1. Ca4AsTe2Cl (P2/m): r2SCAN+rVV10 electron DOS mass m<sub>de</sub> 0.54 mₑ, conduction-band effective DOS at 300 K 1e+19 cm⁻³, energy difference between the first and second conduction bands 0.00 eV, hole effective mass m<sub>p</sub>* 0.58 mₑ, hole density-of-states effective mass 0.93 mₑ, VB effective density of states at 300 K 2.3e+19 cm⁻³